Relaxed structures from a DFT study of Ca at the Σ5 (210)[001] symmetric tilt grain boundary in bcc Mo

They can include metastable forms and reference structures, such as a clean host or a free molecule. Learned potentials proposed many of the starting structures, and made any amorphous part.

A periodic cell (CaMo145), relaxed in r2SCAN with the first 21 atoms held:
146
Lattice="12.6031 0 0 0 7.0453 0 0 0 26.1918" pbc="T T T"
Mo 9.452 1.679 0
Mo 4.401 1.765 0.131
Mo 6.965 1.769 0.29
Mo 2.405 4.184 1.033
Mo 5.536 4.225 1.046
Mo 8.645 4.182 1.039
Mo 11.814 4.15 1.012
Mo 0.781 6.439 1.406
Mo 10.29 6.401 1.434
Mo 7.126 6.347 1.508
Mo 3.927 6.376 1.476
Mo 11.779 6.347 24.684
Mo 2.375 6.376 24.716
Mo 5.52 6.439 24.786
Mo 8.614 6.401 24.758
Mo 0.765 4.225 25.146
Mo 3.897 4.184 25.158
Mo 7.091 4.15 25.18
Mo 10.26 4.182 25.152
Mo 11.94 1.769 25.902
Mo 1.901 1.765 26.061
Mo 11.822 1.419 2.269
Mo 2.43 1.407 2.361
Mo 8.664 1.394 2.449
Mo 5.534 1.387 2.48
Mo 0.815 3.527 3.024
Mo 10.243 3.527 3.037
Mo 3.98 3.535 3.063
Mo 7.097 3.53 3.088
Mo 2.383 5.666 3.687
Mo 5.534 5.656 3.735
Mo 8.684 5.655 3.717
Mo 11.837 5.67 3.654
Mo 0.803 0.695 4.391
Mo 3.953 0.7 4.446
Mo 10.266 0.694 4.423
Mo 7.108 0.696 4.462
Mo 2.379 2.834 5.119
Mo 11.831 2.832 5.095
Mo 5.533 2.836 5.19
Mo 8.68 2.831 5.168
Mo 0.806 4.943 5.798
Mo 3.96 4.941 5.833
Mo 10.256 4.934 5.813
Mo 7.109 4.946 5.86
Mo 2.383 0.004 6.514
Mo 11.83 0.003 6.493
Mo 5.534 7.044 6.568
Mo 8.685 7.042 6.55
Mo 0.804 2.11 7.208
Mo 10.254 2.107 7.248
Mo 3.958 2.112 7.267
Mo 7.107 2.117 7.273
Mo 2.382 4.219 7.902
Mo 8.679 4.221 7.942
Mo 11.834 4.218 7.882
Mo 5.537 4.223 7.964
Mo 0.805 6.366 8.607
Mo 3.957 6.358 8.646
Mo 10.261 6.352 8.626
Mo 7.108 6.359 8.703
Mo 11.845 1.39 9.335
Mo 2.365 1.391 9.351
Mo 5.503 1.398 9.395
Mo 8.709 1.396 9.372
Mo 0.795 3.526 9.983
Mo 3.921 3.528 10.03
Mo 10.287 3.527 10.008
Mo 7.109 3.521 10.078
Mo 2.342 5.657 10.622
Mo 11.857 5.661 10.604
Mo 8.838 5.586 10.71
Mo 5.37 5.575 10.758
Mo 0.819 0.722 11.585
Mo 3.94 0.671 11.611
Mo 10.286 0.674 11.574
Ca 7.096 0.537 11.952
Mo 11.854 2.845 12.042
Mo 2.334 2.869 12.05
Mo 8.772 2.921 12.07
Mo 5.462 2.969 12.097
Mo 0.713 5.291 12.788
Mo 10.804 5.309 13.017
Mo 3.185 5.358 13.083
Mo 8.326 5.114 13.289
Mo 5.653 5.191 13.377
Mo 0.786 2.91 14.117
Mo 7.067 2.813 14.188
Mo 3.943 2.859 14.156
Mo 10.225 2.854 14.151
Mo 2.3 0.637 14.527
Mo 11.849 0.617 14.509
Mo 5.427 0.721 14.71
Mo 8.732 0.709 14.705
Mo 0.776 5.627 15.372
Mo 10.19 5.649 15.501
Mo 3.932 5.661 15.552
Mo 7.068 5.721 15.559
Mo 2.356 3.529 16.148
Mo 11.791 3.527 16.142
Mo 5.509 3.55 16.203
Mo 8.625 3.544 16.191
Mo 0.766 1.385 16.77
Mo 3.922 1.403 16.837
Mo 10.214 1.394 16.814
Mo 7.069 1.417 16.882
Mo 2.336 6.363 17.53
Mo 11.803 6.359 17.515
Mo 5.497 6.359 17.584
Mo 8.645 6.356 17.575
Mo 0.77 4.225 18.22
Mo 3.919 4.225 18.279
Mo 7.07 4.231 18.305
Mo 10.222 4.222 18.252
Mo 2.342 2.122 18.934
Mo 11.798 2.119 18.926
Mo 5.492 2.119 18.974
Mo 8.645 2.117 18.963
Mo 0.77 0.007 19.615
Mo 10.22 0.008 19.643
Mo 3.917 0.011 19.668
Mo 7.068 0.009 19.7
Mo 11.799 4.949 20.34
Mo 2.345 4.95 20.355
Mo 5.495 4.944 20.395
Mo 8.647 4.943 20.383
Mo 0.768 2.841 21
Mo 10.221 2.838 21.032
Mo 3.915 2.839 21.063
Mo 7.067 2.839 21.094
Mo 11.797 0.699 21.734
Mo 2.348 0.701 21.751
Mo 5.495 0.701 21.797
Mo 8.636 0.698 21.779
Mo 0.771 5.658 22.452
Mo 3.92 5.668 22.499
Mo 7.068 5.673 22.538
Mo 10.22 5.661 22.476
Mo 2.327 3.538 23.127
Mo 11.811 3.531 23.106
Mo 5.489 3.529 23.171
Mo 8.662 3.53 23.156
Mo 0.766 1.388 23.71
Mo 10.24 1.397 23.744
Mo 3.868 1.408 23.825
Mo 7.08 1.423 23.921

A periodic cell (CaMo145), relaxed in r2SCAN with the first 21 atoms held:
146
Lattice="12.6031 0 0 0 7.0453 0 0 0 26.1918" pbc="T T T"
Mo 9.452 1.679 0
Mo 4.401 1.765 0.131
Mo 6.965 1.769 0.29
Mo 2.405 4.184 1.033
Mo 5.536 4.225 1.046
Mo 8.645 4.182 1.039
Mo 11.814 4.15 1.012
Mo 0.781 6.439 1.406
Mo 10.29 6.401 1.434
Mo 7.126 6.347 1.508
Mo 3.927 6.376 1.476
Mo 11.779 6.347 24.684
Mo 2.375 6.376 24.716
Mo 5.52 6.439 24.786
Mo 8.614 6.401 24.758
Mo 0.765 4.225 25.146
Mo 3.897 4.184 25.158
Mo 7.091 4.15 25.18
Mo 10.26 4.182 25.152
Mo 11.94 1.769 25.902
Mo 1.901 1.765 26.061
Mo 11.82 1.417 2.267
Mo 2.428 1.408 2.369
Mo 8.663 1.39 2.442
Mo 5.528 1.386 2.479
Mo 0.813 3.527 3.025
Mo 10.242 3.524 3.035
Mo 3.973 3.537 3.07
Mo 7.091 3.525 3.081
Mo 2.378 5.664 3.696
Mo 5.524 5.654 3.735
Mo 8.68 5.653 3.708
Mo 11.836 5.666 3.654
Mo 0.803 0.696 4.405
Mo 3.944 0.696 4.446
Mo 10.265 0.687 4.409
Mo 7.1 0.695 4.46
Mo 2.375 2.829 5.141
Mo 8.676 2.831 5.146
Mo 11.831 2.827 5.095
Mo 5.518 2.834 5.19
Mo 0.803 4.93 5.804
Mo 3.945 4.943 5.85
Mo 7.093 4.938 5.844
Mo 10.253 4.938 5.806
Mo 2.37 7.039 6.534
Mo 8.672 7.044 6.529
Mo 11.833 7.043 6.494
Mo 5.512 7.04 6.567
Mo 0.801 2.104 7.241
Mo 10.25 2.103 7.214
Mo 3.94 2.114 7.264
Mo 7.09 2.107 7.272
Mo 2.375 4.216 7.931
Mo 8.672 4.214 7.913
Mo 11.827 4.21 7.882
Mo 5.514 4.219 7.963
Mo 0.791 6.347 8.62
Mo 10.245 6.36 8.614
Mo 3.94 6.355 8.698
Mo 7.092 6.354 8.652
Mo 11.807 1.384 9.336
Mo 2.339 1.388 9.364
Mo 5.543 1.396 9.394
Mo 8.683 1.385 9.359
Mo 0.756 3.521 10.005
Mo 7.121 3.523 10.033
Mo 10.246 3.52 9.987
Mo 3.933 3.515 10.072
Mo 8.703 5.653 10.63
Mo 11.793 5.653 10.6
Mo 2.209 5.579 10.708
Mo 5.676 5.574 10.754
Mo 0.759 0.677 11.57
Mo 7.101 0.665 11.614
Mo 10.23 0.715 11.594
Ca 3.944 0.537 11.948
Mo 11.787 2.846 12.045
Mo 2.269 2.924 12.068
Mo 8.702 2.857 12.053
Mo 5.577 2.967 12.098
Mo 10.315 5.281 12.79
Mo 0.218 5.33 13.016
Mo 7.839 5.342 13.087
Mo 2.688 5.121 13.294
Mo 5.366 5.193 13.368
Mo 0.8 2.863 14.145
Mo 10.236 2.906 14.12
Mo 3.957 2.816 14.184
Mo 7.08 2.856 14.16
Mo 8.718 0.634 14.533
Mo 11.771 0.619 14.51
Mo 2.287 0.714 14.696
Mo 5.593 0.72 14.712
Mo 10.238 5.626 15.374
Mo 0.823 5.655 15.501
Mo 3.949 5.723 15.556
Mo 7.083 5.659 15.552
Mo 11.822 3.528 16.14
Mo 2.386 3.549 16.183
Mo 8.655 3.527 16.158
Mo 5.502 3.551 16.204
Mo 0.792 1.399 16.806
Mo 7.089 1.4 16.842
Mo 10.239 1.383 16.776
Mo 3.941 1.42 16.875
Mo 8.673 6.36 17.538
Mo 11.808 6.362 17.515
Mo 2.364 6.36 17.565
Mo 5.516 6.361 17.584
Mo 0.785 4.225 18.245
Mo 10.238 4.226 18.226
Mo 3.942 4.234 18.295
Mo 7.094 4.224 18.288
Mo 8.662 2.119 18.945
Mo 11.803 2.121 18.923
Mo 2.36 2.12 18.952
Mo 5.516 2.119 18.975
Mo 0.778 0.011 19.633
Mo 10.229 0.007 19.625
Mo 3.94 0.011 19.683
Mo 7.091 0.011 19.684
Mo 11.804 4.95 20.34
Mo 2.358 4.95 20.37
Mo 5.515 4.944 20.395
Mo 8.66 4.944 20.368
Mo 0.774 2.841 21.016
Mo 10.228 2.84 21.016
Mo 3.932 2.841 21.072
Mo 7.084 2.838 21.084
Mo 11.8 0.7 21.734
Mo 2.36 0.701 21.76
Mo 5.51 0.701 21.798
Mo 8.648 0.699 21.77
Mo 0.777 5.659 22.46
Mo 3.933 5.668 22.508
Mo 7.08 5.675 22.529
Mo 10.227 5.66 22.467
Mo 2.332 3.536 23.134
Mo 8.668 3.532 23.148
Mo 11.815 3.531 23.107
Mo 5.497 3.529 23.169
Mo 0.771 1.387 23.716
Mo 10.244 1.397 23.738
Mo 3.875 1.409 23.829
Mo 7.088 1.424 23.917

A periodic cell (CaMo145), relaxed in r2SCAN with the first 21 atoms held:
146
Lattice="12.6031 0 0 0 7.0453 0 0 0 26.1918" pbc="T T T"
Mo 9.452 1.679 0
Mo 4.401 1.765 0.131
Mo 6.965 1.769 0.29
Mo 2.405 4.184 1.033
Mo 5.536 4.225 1.046
Mo 8.645 4.182 1.039
Mo 11.814 4.15 1.012
Mo 0.781 6.439 1.406
Mo 10.29 6.401 1.434
Mo 7.126 6.347 1.508
Mo 3.927 6.376 1.476
Mo 11.779 6.347 24.684
Mo 2.375 6.376 24.716
Mo 5.52 6.439 24.786
Mo 8.614 6.401 24.758
Mo 0.765 4.225 25.146
Mo 3.897 4.184 25.158
Mo 7.091 4.15 25.18
Mo 10.26 4.182 25.152
Mo 11.94 1.769 25.902
Mo 1.901 1.765 26.061
Mo 11.822 1.413 2.273
Mo 2.427 1.401 2.364
Mo 8.663 1.384 2.448
Mo 5.529 1.378 2.476
Mo 0.814 3.517 3.022
Mo 10.242 3.515 3.035
Mo 3.975 3.529 3.068
Mo 7.093 3.516 3.081
Mo 5.529 5.647 3.738
Mo 8.681 5.641 3.713
Mo 2.38 5.657 3.696
Mo 11.835 5.654 3.655
Mo 0.802 0.684 4.403
Mo 3.947 0.685 4.441
Mo 10.266 0.672 4.415
Mo 7.103 0.685 4.463
Mo 2.378 2.819 5.13
Mo 11.83 2.81 5.102
Mo 5.524 2.824 5.184
Mo 8.68 2.813 5.159
Mo 0.804 4.916 5.803
Mo 3.95 4.932 5.843
Mo 7.101 4.923 5.846
Mo 10.256 4.914 5.814
Mo 2.377 7.031 6.533
Mo 8.679 7.017 6.539
Mo 11.832 7.019 6.495
Mo 5.522 7.031 6.577
Mo 0.797 2.087 7.237
Mo 10.254 2.073 7.225
Mo 3.946 2.099 7.255
Mo 7.101 2.091 7.28
Mo 2.376 4.203 7.919
Mo 8.68 4.184 7.922
Mo 11.826 4.182 7.874
Mo 5.525 4.202 7.971
Mo 0.814 6.333 8.616
Mo 10.248 6.321 8.635
Mo 3.951 6.346 8.669
Mo 7.081 6.335 8.659
Mo 11.855 1.363 9.326
Mo 2.393 1.372 9.372
Mo 5.508 1.359 9.43
Mo 8.645 1.359 9.362
Mo 10.254 3.429 10.006
Mo 0.784 3.507 9.999
Mo 3.934 3.512 10.03
Mo 7.097 3.506 10.046
Mo 8.635 5.546 10.623
Mo 11.874 5.572 10.555
Mo 2.35 5.638 10.691
Mo 5.499 5.613 10.827
Mo 7.035 0.643 11.645
Mo 0.867 0.697 11.59
Mo 3.969 0.628 11.681
Ca 10.245 0.52 11.971
Mo 11.905 2.841 12.057
Mo 2.357 2.925 12.055
Mo 5.499 2.917 12.079
Mo 8.609 2.869 12.077
Mo 10.454 4.897 12.735
Mo 0.399 5.398 12.94
Mo 7.946 5.35 13.12
Mo 2.882 5.366 13.209
Mo 5.45 5.319 13.397
Mo 0.831 2.936 14.128
Mo 3.954 2.887 14.143
Mo 10.179 2.826 14.165
Mo 7.04 2.892 14.155
Mo 2.359 0.717 14.556
Mo 5.489 0.733 14.616
Mo 8.6 0.714 14.71
Mo 11.869 0.69 14.655
Mo 10.208 5.7 15.328
Mo 0.848 5.683 15.47
Mo 3.945 5.696 15.587
Mo 7.071 5.692 15.571
Mo 11.807 3.583 16.13
Mo 2.376 3.554 16.167
Mo 5.501 3.557 16.202
Mo 8.636 3.574 16.172
Mo 0.77 1.428 16.799
Mo 3.931 1.432 16.846
Mo 10.229 1.414 16.821
Mo 7.083 1.429 16.858
Mo 2.349 6.386 17.547
Mo 11.8 6.38 17.522
Mo 5.509 6.383 17.582
Mo 8.669 6.376 17.56
Mo 0.779 4.247 18.235
Mo 10.234 4.256 18.216
Mo 3.933 4.244 18.296
Mo 7.084 4.245 18.297
Mo 2.353 2.136 18.942
Mo 11.802 2.143 18.921
Mo 5.504 2.133 18.977
Mo 8.652 2.138 18.952
Mo 0.774 0.028 19.625
Mo 10.224 0.022 19.634
Mo 3.929 0.026 19.678
Mo 7.083 0.026 19.69
Mo 11.801 4.966 20.34
Mo 2.352 4.963 20.362
Mo 5.506 4.958 20.395
Mo 8.654 4.959 20.376
Mo 0.772 2.854 21.009
Mo 10.223 2.856 21.022
Mo 3.925 2.852 21.065
Mo 7.075 2.85 21.088
Mo 11.799 0.713 21.732
Mo 2.356 0.712 21.758
Mo 5.502 0.709 21.799
Mo 8.642 0.71 21.773
Mo 0.773 5.668 22.456
Mo 3.928 5.675 22.505
Mo 7.075 5.683 22.533
Mo 10.224 5.672 22.474
Mo 2.329 3.545 23.13
Mo 8.666 3.541 23.149
Mo 11.813 3.54 23.105
Mo 5.494 3.535 23.169
Mo 0.767 1.395 23.713
Mo 10.242 1.405 23.741
Mo 3.872 1.415 23.824
Mo 7.087 1.429 23.919

A periodic cell (CaMo145), relaxed in r2SCAN with the first 21 atoms held:
146
Lattice="12.6031 0 0 0 7.0453 0 0 0 26.1918" pbc="T T T"
Mo 9.452 1.679 0
Mo 4.401 1.765 0.131
Mo 6.965 1.769 0.29
Mo 2.405 4.184 1.033
Mo 5.536 4.225 1.046
Mo 8.645 4.182 1.039
Mo 11.814 4.15 1.012
Mo 0.781 6.439 1.406
Mo 10.29 6.401 1.434
Mo 7.126 6.347 1.508
Mo 3.927 6.376 1.476
Mo 11.779 6.347 24.684
Mo 2.375 6.376 24.716
Mo 5.52 6.439 24.786
Mo 8.614 6.401 24.758
Mo 0.765 4.225 25.146
Mo 3.897 4.184 25.158
Mo 7.091 4.15 25.18
Mo 10.26 4.182 25.152
Mo 11.94 1.769 25.902
Mo 1.901 1.765 26.061
Mo 11.819 1.411 2.274
Mo 2.429 1.4 2.366
Mo 8.665 1.383 2.446
Mo 5.532 1.377 2.476
Mo 0.814 3.515 3.022
Mo 10.242 3.516 3.034
Mo 3.977 3.523 3.062
Mo 7.095 3.518 3.085
Mo 5.53 5.646 3.738
Mo 8.683 5.644 3.718
Mo 2.381 5.65 3.691
Mo 11.836 5.653 3.656
Mo 0.802 0.676 4.396
Mo 3.95 0.684 4.448
Mo 10.265 0.679 4.421
Mo 7.105 0.682 4.456
Mo 2.377 2.812 5.131
Mo 11.832 2.81 5.102
Mo 5.529 2.822 5.184
Mo 8.679 2.816 5.158
Mo 0.805 4.913 5.804
Mo 3.954 4.92 5.835
Mo 10.256 4.914 5.811
Mo 7.104 4.93 5.853
Mo 2.377 7.017 6.52
Mo 11.832 7.017 6.495
Mo 5.527 7.03 6.577
Mo 8.68 7.028 6.551
Mo 0.801 2.072 7.215
Mo 10.257 2.085 7.248
Mo 3.947 2.088 7.27
Mo 7.102 2.097 7.263
Mo 2.374 4.182 7.906
Mo 8.68 4.2 7.935
Mo 11.834 4.181 7.876
Mo 5.528 4.201 7.969
Mo 0.802 6.321 8.626
Mo 10.237 6.331 8.625
Mo 3.969 6.331 8.65
Mo 7.101 6.345 8.675
Mo 2.403 1.357 9.35
Mo 11.797 1.363 9.327
Mo 5.54 1.358 9.427
Mo 8.655 1.372 9.385
Mo 0.79 3.425 9.998
Mo 3.944 3.501 10.037
Mo 7.107 3.513 10.037
Mo 10.26 3.505 10.011
Mo 2.415 5.551 10.605
Mo 11.777 5.571 10.558
Mo 8.7 5.636 10.709
Mo 5.542 5.613 10.823
Mo 4.005 0.651 11.636
Mo 10.175 0.689 11.601
Mo 7.074 0.625 11.689
Ca 0.794 0.529 11.961
Mo 11.741 2.846 12.064
Mo 2.431 2.869 12.072
Mo 5.534 2.916 12.079
Mo 8.677 2.92 12.063
Mo 0.643 4.908 12.703
Mo 10.697 5.386 12.966
Mo 3.141 5.372 13.099
Mo 8.205 5.351 13.235
Mo 5.624 5.321 13.392
Mo 7.072 2.882 14.147
Mo 10.187 2.926 14.137
Mo 0.822 2.835 14.157
Mo 3.983 2.903 14.151
Mo 5.525 0.734 14.613
Mo 8.657 0.712 14.567
Mo 2.414 0.715 14.7
Mo 11.754 0.691 14.659
Mo 0.793 5.699 15.31
Mo 10.172 5.68 15.485
Mo 3.947 5.692 15.563
Mo 7.075 5.694 15.596
Mo 11.8 3.578 16.135
Mo 8.634 3.549 16.178
Mo 2.37 3.58 16.159
Mo 5.511 3.558 16.201
Mo 0.775 1.414 16.81
Mo 3.924 1.43 16.848
Mo 10.233 1.423 16.812
Mo 7.076 1.43 16.854
Mo 2.338 6.38 17.549
Mo 11.809 6.378 17.524
Mo 5.502 6.383 17.581
Mo 8.657 6.381 17.559
Mo 10.227 4.246 18.247
Mo 0.774 4.257 18.206
Mo 3.928 4.246 18.284
Mo 7.077 4.24 18.308
Mo 2.35 2.141 18.939
Mo 11.798 2.14 18.923
Mo 5.502 2.132 18.975
Mo 8.649 2.131 18.955
Mo 0.774 0.022 19.623
Mo 10.224 0.025 19.639
Mo 3.922 0.026 19.672
Mo 7.075 0.024 19.695
Mo 11.801 4.964 20.342
Mo 2.349 4.964 20.361
Mo 5.502 4.957 20.394
Mo 8.651 4.957 20.377
Mo 0.77 2.858 21.005
Mo 10.221 2.852 21.027
Mo 7.072 2.849 21.088
Mo 3.922 2.851 21.064
Mo 11.798 0.711 21.733
Mo 2.352 0.713 21.754
Mo 5.5 0.71 21.799
Mo 8.638 0.707 21.778
Mo 0.773 5.669 22.457
Mo 3.924 5.676 22.502
Mo 7.071 5.678 22.535
Mo 10.223 5.669 22.474
Mo 2.328 3.545 23.128
Mo 11.813 3.539 23.107
Mo 5.491 3.535 23.17
Mo 8.665 3.538 23.153
Mo 0.767 1.395 23.713
Mo 10.243 1.403 23.742
Mo 3.869 1.414 23.825
Mo 7.083 1.426 23.915

A periodic cell (CaMo145), relaxed in r2SCAN with the first 21 atoms held:
146
Lattice="12.6031 0 0 0 7.0453 0 0 0 26.1918" pbc="T T T"
Mo 9.452 1.679 0
Mo 4.401 1.765 0.131
Mo 6.965 1.769 0.29
Mo 2.405 4.184 1.033
Mo 5.536 4.225 1.046
Mo 8.645 4.182 1.039
Mo 11.814 4.15 1.012
Mo 0.781 6.439 1.406
Mo 10.29 6.401 1.434
Mo 7.126 6.347 1.508
Mo 3.927 6.376 1.476
Mo 11.779 6.347 24.684
Mo 2.375 6.376 24.716
Mo 5.52 6.439 24.786
Mo 8.614 6.401 24.758
Mo 0.765 4.225 25.146
Mo 3.897 4.184 25.158
Mo 7.091 4.15 25.18
Mo 10.26 4.182 25.152
Mo 11.94 1.769 25.902
Mo 1.901 1.765 26.061
Mo 11.824 1.419 2.269
Mo 2.433 1.406 2.365
Mo 8.665 1.391 2.444
Mo 5.535 1.384 2.48
Mo 0.819 3.526 3.022
Mo 10.247 3.522 3.03
Mo 3.98 3.532 3.065
Mo 7.098 3.527 3.085
Mo 11.844 5.666 3.649
Mo 2.389 5.663 3.692
Mo 5.535 5.654 3.736
Mo 8.687 5.654 3.712
Mo 0.811 0.693 4.389
Mo 3.956 0.697 4.448
Mo 10.272 0.688 4.407
Mo 7.109 0.693 4.455
Mo 2.39 2.834 5.13
Mo 11.842 2.828 5.09
Mo 5.534 2.838 5.19
Mo 8.683 2.83 5.151
Mo 0.817 4.937 5.803
Mo 3.963 4.94 5.838
Mo 10.266 4.931 5.795
Mo 7.11 4.944 5.853
Mo 2.392 0.003 6.522
Mo 8.69 7.043 6.539
Mo 11.843 7.042 6.484
Mo 5.533 0.001 6.573
Mo 0.815 2.099 7.215
Mo 10.265 2.104 7.214
Mo 3.958 2.114 7.268
Mo 7.104 2.107 7.266
Mo 2.391 4.213 7.915
Mo 8.691 4.207 7.92
Mo 11.845 4.207 7.868
Mo 5.539 4.219 7.979
Mo 10.269 6.339 8.59
Mo 0.81 6.35 8.622
Mo 3.965 6.355 8.663
Mo 7.114 6.355 8.675
Mo 11.838 1.402 9.306
Mo 2.388 1.395 9.364
Mo 5.544 1.378 9.428
Mo 8.694 1.388 9.362
Mo 0.796 3.514 9.986
Mo 10.276 3.523 9.992
Mo 3.956 3.523 10.05
Mo 7.124 3.521 10.051
Mo 2.374 5.649 10.633
Mo 8.723 5.646 10.641
Mo 11.841 5.673 10.564
Mo 5.542 5.628 10.823
Mo 10.216 0.705 11.448
Mo 0.818 0.695 11.589
Mo 3.989 0.642 11.654
Mo 7.069 0.631 11.694
Mo 11.846 2.754 12.018
Mo 2.353 2.875 12.048
Mo 8.707 2.831 12.054
Mo 5.532 2.915 12.083
Mo 0.684 5.258 12.768
Mo 7.851 5.255 13.02
Ca 10.589 5.235 13.063
Mo 3.049 5.384 13.126
Mo 5.493 5.299 13.416
Mo 10.212 2.587 14.129
Mo 0.772 2.93 14.102
Mo 3.943 2.874 14.132
Mo 7.063 2.836 14.16
Mo 2.331 0.662 14.538
Mo 8.644 0.631 14.632
Mo 5.477 0.72 14.621
Mo 11.865 0.656 14.619
Mo 0.769 5.644 15.378
Mo 3.912 5.674 15.59
Mo 7.069 5.665 15.555
Mo 10.174 5.679 15.654
Mo 2.35 3.534 16.145
Mo 11.777 3.533 16.141
Mo 5.49 3.539 16.192
Mo 8.639 3.517 16.158
Mo 0.75 1.401 16.773
Mo 3.914 1.411 16.835
Mo 7.071 1.408 16.853
Mo 10.213 1.413 16.864
Mo 2.332 6.368 17.543
Mo 5.496 6.365 17.575
Mo 8.646 6.353 17.576
Mo 11.793 6.362 17.55
Mo 0.764 4.228 18.219
Mo 3.916 4.223 18.286
Mo 7.067 4.218 18.293
Mo 10.216 4.21 18.283
Mo 2.345 2.126 18.934
Mo 11.792 2.121 18.937
Mo 5.487 2.116 18.967
Mo 8.636 2.114 18.96
Mo 0.77 0.01 19.624
Mo 3.914 0.012 19.668
Mo 7.059 0.008 19.7
Mo 10.211 0.005 19.662
Mo 2.343 4.95 20.359
Mo 5.491 4.943 20.389
Mo 8.638 4.942 20.385
Mo 11.795 4.95 20.35
Mo 0.767 2.846 21.01
Mo 10.214 2.835 21.044
Mo 3.913 2.837 21.063
Mo 7.061 2.84 21.092
Mo 11.796 0.701 21.741
Mo 2.349 0.702 21.752
Mo 5.494 0.699 21.794
Mo 8.63 0.698 21.782
Mo 0.77 5.66 22.462
Mo 3.92 5.667 22.5
Mo 7.065 5.672 22.541
Mo 10.217 5.66 22.481
Mo 2.325 3.537 23.128
Mo 11.81 3.531 23.11
Mo 5.489 3.529 23.167
Mo 8.66 3.53 23.158
Mo 0.766 1.389 23.716
Mo 10.239 1.397 23.748
Mo 3.868 1.407 23.828
Mo 7.077 1.423 23.922

A periodic cell (CaMo145), relaxed in r2SCAN with the first 21 atoms held:
146
Lattice="12.6031 0 0 0 7.0453 0 0 0 26.1918" pbc="T T T"
Mo 9.452 1.679 0
Mo 4.401 1.765 0.131
Mo 6.965 1.769 0.29
Mo 2.405 4.184 1.033
Mo 5.536 4.225 1.046
Mo 8.645 4.182 1.039
Mo 11.814 4.15 1.012
Mo 0.781 6.439 1.406
Mo 10.29 6.401 1.434
Mo 7.126 6.347 1.508
Mo 3.927 6.376 1.476
Mo 11.779 6.347 24.684
Mo 2.375 6.376 24.716
Mo 5.52 6.439 24.786
Mo 8.614 6.401 24.758
Mo 0.765 4.225 25.146
Mo 3.897 4.184 25.158
Mo 7.091 4.15 25.18
Mo 10.26 4.182 25.152
Mo 11.94 1.769 25.902
Mo 1.901 1.765 26.061
Mo 11.818 1.419 2.269
Mo 2.427 1.407 2.363
Mo 8.659 1.391 2.446
Mo 5.528 1.386 2.479
Mo 0.811 3.523 3.018
Mo 10.238 3.526 3.035
Mo 3.973 3.535 3.068
Mo 7.091 3.526 3.084
Mo 11.83 5.666 3.649
Mo 2.376 5.664 3.69
Mo 5.524 5.655 3.735
Mo 8.676 5.653 3.713
Mo 0.797 0.693 4.39
Mo 3.945 0.695 4.439
Mo 10.258 0.688 4.408
Mo 7.098 0.696 4.463
Mo 2.374 2.831 5.125
Mo 11.822 2.828 5.09
Mo 5.519 2.838 5.19
Mo 8.669 2.832 5.156
Mo 0.797 4.931 5.787
Mo 3.946 4.943 5.843
Mo 7.092 4.941 5.849
Mo 10.246 4.936 5.812
Mo 8.666 0 6.538
Mo 2.368 7.044 6.523
Mo 11.822 7.042 6.485
Mo 5.516 0.001 6.573
Mo 0.791 2.104 7.207
Mo 10.24 2.098 7.223
Mo 3.944 2.107 7.256
Mo 7.089 2.114 7.275
Mo 2.366 4.205 7.908
Mo 8.666 4.212 7.927
Mo 11.819 4.204 7.869
Mo 5.515 4.219 7.98
Mo 0.785 6.339 8.584
Mo 10.243 6.35 8.63
Mo 3.937 6.356 8.668
Mo 7.086 6.357 8.669
Mo 11.816 1.401 9.307
Mo 2.355 1.385 9.354
Mo 5.506 1.378 9.427
Mo 8.663 1.395 9.372
Mo 0.77 3.521 9.988
Mo 3.922 3.519 10.043
Mo 10.249 3.515 9.993
Mo 7.09 3.526 10.054
Mo 2.327 5.643 10.632
Mo 8.675 5.65 10.644
Mo 11.814 5.67 10.564
Mo 5.508 5.627 10.822
Mo 0.831 0.706 11.448
Mo 10.228 0.69 11.594
Mo 3.977 0.637 11.686
Mo 7.057 0.638 11.663
Mo 2.338 2.836 12.048
Mo 11.796 2.751 12.02
Mo 5.504 2.92 12.082
Mo 8.686 2.861 12.05
Mo 10.367 5.254 12.777
Mo 3.195 5.312 13.018
Ca 0.465 5.231 13.058
Mo 8.003 5.351 13.141
Mo 5.553 5.301 13.413
Mo 0.808 2.587 14.121
Mo 3.955 2.861 14.148
Mo 7.075 2.864 14.138
Mo 10.243 2.926 14.108
Mo 8.684 0.659 14.548
Mo 2.37 0.638 14.629
Mo 5.53 0.72 14.617
Mo 11.76 0.656 14.616
Mo 10.243 5.646 15.384
Mo 3.942 5.668 15.552
Mo 7.101 5.676 15.592
Mo 0.831 5.686 15.653
Mo 11.83 3.536 16.139
Mo 2.368 3.524 16.15
Mo 5.519 3.542 16.19
Mo 8.656 3.533 16.154
Mo 3.935 1.416 16.844
Mo 7.093 1.411 16.844
Mo 10.251 1.401 16.78
Mo 0.788 1.422 16.857
Mo 2.36 6.361 17.568
Mo 5.513 6.367 17.574
Mo 8.674 6.368 17.551
Mo 11.815 6.364 17.551
Mo 10.24 4.229 18.226
Mo 0.788 4.213 18.276
Mo 3.942 4.224 18.282
Mo 7.093 4.224 18.296
Mo 8.656 2.125 18.944
Mo 11.808 2.124 18.935
Mo 2.366 2.12 18.95
Mo 5.519 2.119 18.967
Mo 10.226 0.012 19.634
Mo 0.784 0.009 19.652
Mo 3.947 0.012 19.683
Mo 7.09 0.013 19.685
Mo 5.516 4.946 20.388
Mo 8.658 4.948 20.372
Mo 2.364 4.95 20.371
Mo 11.805 4.952 20.351
Mo 0.778 2.839 21.027
Mo 10.226 2.847 21.027
Mo 3.935 2.844 21.069
Mo 7.084 2.837 21.085
Mo 11.8 0.702 21.741
Mo 2.364 0.704 21.764
Mo 5.509 0.702 21.794
Mo 8.645 0.701 21.77
Mo 0.779 5.66 22.465
Mo 3.935 5.669 22.512
Mo 7.079 5.675 22.53
Mo 10.226 5.664 22.478
Mo 2.334 3.537 23.135
Mo 8.669 3.534 23.148
Mo 11.816 3.532 23.11
Mo 5.497 3.531 23.166
Mo 0.771 1.387 23.721
Mo 10.243 1.4 23.743
Mo 3.877 1.41 23.829
Mo 7.09 1.424 23.92
